Calculated properties

r2SCAN meta-GGA run on Hf in P63/mmc, Ru migration by the interstitial mechanism finished: magnetic moment of Ru in the lowest-energy state = 0.0 Bohr magnetons, defect relaxation volume in the ground state = 19.8 Å³, d_min(Ru-Hf) in the lowest-energy configuration = 2.33 angstrom
r2SCAN meta-GGA run on elemental silver (Ag) in Fm-3m, substitutional Ru solute on the Ag site at a coherent (111) twin boundary finished: magnetic moment of Ru at the site nearest the fault plane = 1.45 Bohr magnetons, μ(Ru) far from the fault = 1.62 Bohr magnetons
RPBE on rescaled PBEsol geometries run on Mo in Im-3m, solute Ru on the (110) surface, unreconstructed, with the step along [1-11], on the vicinal (5 4 -1) surface with terraces 11.5 Å wide, one Ru per 8.1 Å of step, with Ru in place of a step-edge Mo atom finished: Ru site moment, m(Ru) = 0.0 Bohr magnetons
RPBE on r²SCAN geometries run on Ir in Fm-3m, Ru migration by the vacancy mechanism, on Ir's site, paired with a vacancy of Ir finished: local magnetic moment on Ru in the transition state = 0.72 Bohr magnetons
r2SCAN meta-GGA run on Ti2N in P42/mnm, interstitial Ru finished: Ru site moment, m(Ru) = 0.0 Bohr magnetons, Ω_rel = 15.1 Å³, minimum Ru-Ti distance = 2.04 angstrom
r2SCAN meta-GGA run on tantalum metal (Ta) in P42/mnm, Ru_i finished: Ru site moment, m(Ru) = 0.0 Bohr magnetons, Ω_rel = 17.6 Å³, minimum Ru-Ta distance = 2.40 angstrom
optB86b-vdW on r²SCAN geometries run on iridium dioxide (IrO2) in P42/mnm, ruthenium diffusing by the vacancy mechanism, substitutional on the Ir site, paired with V_Ir finished: magnetic moment of Ru in the lowest-energy state = 0.23 Bohr magnetons
r²SCAN+rVV10 on rescaled PBEsol geometries run on copper (Cu) in Fm-3m, foreign Ru atom on the (100) crystal face, substitutional Ru on a top-layer Cu site at the step foot of unreconstructed vicinal (9 -1 1), 11.4 Å wide terraces, one Ru every 7.6 Å along the [011] step direction (remark: relaxed with another moment than this method's) finished: Ru site moment, m(Ru) = 0.9 Bohr magnetons
r2SCAN meta-GGA run on zirconium diboride (ZrB2) in P6/mmm, ruthenium diffusing interstitially finished: magnetic moment of Ru in the lowest-energy state = 0.0 Bohr magnetons, defect relaxation volume in the ground state = 28.3 Å³, d_min(Ru-B) in the lowest-energy configuration = 2.03 angstrom, d_min(Ru-Zr) in the lowest-energy configuration = 2.63 angstrom